First-principles data

AlBaInSe4 (Ama2) | r²SCAN+rVV10 | magnetic moment 0.00 μB/atom
Ca6Cd2Ni (Immm) | r²SCAN | magnetic moment 0.01 μB/atom